First-principles data

Calculations on tetragonal PbVO3 (ε_biax = +2.25% in the (001) plane, all other strains zero) with DFT (PBEsol) yield a highest spin magnetic moment among all atomic sites of 0.909 μ_B, a strain energy Es of 9.767 meV atom⁻¹ and a mean in-plane stress (negative in compression) of 5.389 GPa.
Calculations on ScCu3In2O6 (C2/m) (+0.5% uniaxial strain along [010]) with DFT (PBEsol) yield a cell parameter a of 11.62 Å, a cell length b of 3.290 Å, a unit-cell parameter c of 9.484 Å, a density ρ of 5.801 g/cm^3, an average nearest-neighbor distance of 1.906 Å and a shortest O nearest-neighbour distance of 1.817 Å.